DFT results

When tetragonal AlB4N5 [I-4m2] ((100) plane strained biaxially by -1.5%, remaining dimensions unchanged) is calculated with TASK, the electron effective mass is 0.47 m_e.
We ran r2SCAN meta-GGA on In4Se3 [R-3m] and found that its formation energy is -0.49 eV/atom.
When hexagonal CsS2Sc [P63/mmc] (P = 2 GPa) is calculated with DFT (PBEsol), the electron effective mass is 0.50 m_e.
We ran r2SCANh on Mg2C3 [Pnnm] (+2% biaxial strain in the (001) plane) and found that its calculated smallest direct gap is 3.289 eV.
We ran HSE06 hybrid DFT on triclinic Cs3FrH4O4 [P1] (P1 site ordering, fraction of unlike pairs = 45%) and found that its volume is 19.8 Å³/atom.
We ran r2SCAN meta-GGA on orthorhombic Ba4I5Sb [Immm] (remark: doubtful) and found that its hole mass (harmonic mean over directions) is 0.767 m_e.
In the lab, unstrained B2Mn (P6/mmm) shows a saturation moment per atom of 0.19 μB (per Mn atom, corrected for Mn3B4 impurity). We ran HISS on AlB2-type B2Mn [P6/mmm] (+2.25% shear deformation between [1-100] and [0001]) and found that its magnetic moment is 0.00 μB/atom.
We ran PET-OMAD-S (machine-learned potential) on tetragonal As2BSc4 [I4/mmm] and found that its elastic constant C44 is 36.45 GPa, its Poisson's ratio (Hill average) is 0.245, its longitudinal speed of sound in a polycrystal is 5.976 km/s, its transverse speed of sound in a polycrystal is 3.471 km/s and its elastic Debye temperature is 429.4 K.